Simulation summary

Calculations on a (10-10)-oriented film of Ba2TiMnSe6 (~12 Å thick, outermost Se replaced by Te) with PBEsol yield a net magnetic moment μ of 0.28 Bohr magnetons per atom.
With HSE06, we obtain for a freestanding sheet of CoFCl (space group P21/m) (2-layer-thick film) a net magnetic moment μ of 1.00 Bohr magnetons per atom.
Calculations on a SrMnNiAs2(100) slab (space group I-4m2) (6.0 Å thick layer) with PBEsol yield a net magnetic moment μ of 0.49 Bohr magnetons per atom.
Calculations on a FeRhPd(110) slab (space group P4/nmm) (5.7 Å thick layer) with BLYP yield a net magnetic moment μ of 1.23 Bohr magnetons per atom.
Calculations on an IrCoGa2(110) slab (space group P4/mmm) (6.3 Å thick layer) with PBEsol yield a net magnetic moment μ of 0.10 Bohr magnetons per atom.
With r2SCAN, we obtain for a MnSi2(001) slab (space group I4/mmm) (14.6 Å thick layer) a net magnetic moment μ of 0.55 Bohr magnetons per atom.
Calculations on SrMn2C2 (space group I4/mmm) with optPBE-vdW yield a net magnetic moment μ of 0.66 Bohr magnetons per atom.
With HISS, we obtain for a Ni4ZnO5(100) slab (space group C2/m) (8.5 Å thick layer) (remark: not the ground state) a net magnetic moment μ of 0.60 Bohr magnetons per atom.
With HSE06, we obtain for a (0001)-oriented film of Fe2Al (roughly 10 Å in thickness, a {111} face of the cubic parent, outermost iron substituted with chromium) a net magnetic moment μ of 1.98 Bohr magnetons per atom.
Calculations on a freestanding sheet of V3CrSe8 (space group R-3m) (1-layer) with HSE03 (remark: doubtful: the cells may be in different spin or electronic states, so their differences needn't come from the stated change) yield a net magnetic moment μ of 0.46 Bohr magnetons per atom.
Calculations on Fe5Ga (space group C2/m) with PBEsol yield a net magnetic moment μ of 1.82 Bohr magnetons per atom.
With r2SCAN, we obtain for hcp Er a net magnetic moment μ of 3.50 Bohr magnetons per atom. In the lab, it shows a saturation moment per atom of 9.1 μB (0 K).
Calculations on SmCoSb2 (space group P4/nmm) with r2SCAN yield a net magnetic moment μ of 1.73 Bohr magnetons per atom.
Calculations on MnPtCu2 (space group I4/mmm) with HSE06 yield a net magnetic moment μ of 1.13 Bohr magnetons per atom.
Calculations on Cr9CoIr2 (space group Immm) with PBEsol yield a net magnetic moment μ of 0.14 Bohr magnetons per atom.
Calculations on Fe2Au4Pd3 (space group C2/m) with TASK yield a net magnetic moment μ of 0.84 Bohr magnetons per atom.
With PBEsol, we obtain for a Co2NiAg(110) slab (space group P4mm) (7.3 Å thick layer) a net magnetic moment μ of 1.01 Bohr magnetons per atom.
With HISS, we obtain for the (10-10) surface of NiPbF6 (space group R-3) (6.0 Å film) a net magnetic moment μ of 0.25 Bohr magnetons per atom.
Calculations on a (001)-oriented film of CeTeCl (~8 Å thick, outermost Te replaced by O) with r2SCAN yield a net magnetic moment μ of 0.33 Bohr magnetons per atom.
With BEEF-vdW, we obtain for SrAgCrTe3 (space group P21/m) a net magnetic moment μ of 0.50 Bohr magnetons per atom.
With HSE06, we obtain for a (001)-oriented film of CoCr2Te4 (thickness ≈ 12 Å, indices referred to the ordered cell, Se substituted for the outermost Te) a net magnetic moment μ of 1.02 Bohr magnetons per atom.
Calculations on the (110) surface of Ba2TbSbO6 (space group Fm-3m) (8.9 Å film) with PBEsol yield a net magnetic moment μ of 0.60 Bohr magnetons per atom.
Calculations on the (010) surface of Ag2MnCr2S6 (space group C2/m) (15.4 Å film) with PBEsol yield a net magnetic moment μ of 0.81 Bohr magnetons per atom.
Calculations on BaEu3H4Cl4 (space group I4mm) with HSE06 yield a net magnetic moment μ of 1.75 Bohr magnetons per atom.
With PBEsol, we obtain for Fe6CoNi5Pt2 (space group Amm2) a net magnetic moment μ of 1.55 Bohr magnetons per atom.
Calculations on a Ru2Co2NiAl5(010) slab (space group Amm2) (8.1 Å thick layer) with PBEsol yield a net magnetic moment μ of 0.05 Bohr magnetons per atom.
With PBEsol, we obtain for a Sn2MnTe4(100) slab (space group C2/m) (13.5 Å thick layer) a net magnetic moment μ of 0.54 Bohr magnetons per atom.
Calculations on a (110)-oriented film of GdCu (~12 Å thick, outermost Cu replaced by Mg) with HSE06 yield a net magnetic moment μ of 3.79 Bohr magnetons per atom.
Calculations on LiTi3Co8Si4 (space group Pm-3m) with PBEsol yield a net magnetic moment μ of 0.31 Bohr magnetons per atom.
With r2SCAN, we obtain for MnCo4Ru (space group Amm2) a net magnetic moment μ of 1.48 Bohr magnetons per atom.
Calculations on ordered Fe3Al0.5Ga0.5 (space group Amm2) with PBEsol yield a net magnetic moment μ of 1.59 Bohr magnetons per atom.
Calculations on GdZnPO (space group R-3m) with r2SCAN yield a net magnetic moment μ of 1.75 Bohr magnetons per atom.